First-principles data

According to DFT-PBEsol, a neutral Sb interstitial in GaAl2PSb2 (space group Cm) (30-atom cell, from the pure elements) (remark: doubtful) has a defect formation energy of 2.4 eV.

According to DFT (LDA), a neutral S vacancy in SnSCNF (space group Pnma) (40-atom cell, from the pure elements) has a defect formation energy of 1.6 eV.

At the PET-OMAD-S (machine-learned potential) level, the neutral gold self-interstitial in trigonal intermetallic Ca2Au3Zn6 (space group P31m) (33-atom cell, μi = μi(pure element)) shows a defect formation energy of -0.1 eV.

At the DFT (LDA) level, a neutral copper antisite on the cobalt site in rhombohedral copper cobalt nickel sulfide CuCo3Ni2S8 (space group R3m) (28-atom cell, μi = μi(pure element)) (remark: doubtful: it includes the strain energy of another functional's geometry) shows a defect formation energy of 1.4 eV.

According to hybrid DFT (HSE06), the neutral cesium self-interstitial in rhombohedral CsCaN3O6 (space group R3) (44-atom cell, μi = μi(pure element)) (remark: doubtful: it includes the strain energy of another functional's geometry) has a defect formation energy of 2.8 eV.

At the hybrid DFT (HSE06) level, neutral boron at an interstitial site in rhombohedral palladium gold phosphide Pd3AuP8 (space group R-3) (24-atom cell, μi = μi(pure element)) (remark: doubtful: it includes the strain energy of another functional's geometry) shows a defect formation energy of 2.4 eV.

At the rVV10 level, a neutral missing sulfur atom (site 1 of 6) in trigonal Nb2Pt3S6Se4 (space group P3m1) (45-atom cell, μi = μi(pure element)) shows a defect formation energy of 2.0 eV.

According to DFT (r2SCAN), a neutral Si vacancy in Hf6Si2P (space group P31m) (54-atom cell, from the pure elements) has a defect formation energy of 4.0 eV.